Calculated properties

[r²SCAN] Mg2CdS3 (space group Cmc21): B0 = 60 GPa